compound & symmetry & system & method & change in total relaxation volume on association of the two defects [Å^3] & maximum host-atom displacement [Å] & Al Bader charge [e] & d_min(Al-Cu) [Å] & displacement of Al from the ideal lattice site [Å] & H Bader charge [e] \\
\hline
Cu & Fm-3m & Al-H pair (Al on Cu's site and interstitial H), 108-site supercell, 2.03 Å apart, sharing 4 host neighbours, H beside 5 Cu & r²SCAN & 0.2 & 0.09 & 1.78 & 2.50 & 0.09 & -0.39 \\